According to r²SCAN, B migration by the interstitial mechanism in Ni2Si (Pnma) (at the highest saddle for diffusion along [010], B next to 4 Ni and 2 Si) has a lower vibrational energy ħω of B perpendicular to the migration path (host atoms fixed) of 77 meV and a higher B vibrational frequency ħω normal to the jump path in a rigid host lattice of 101 meV.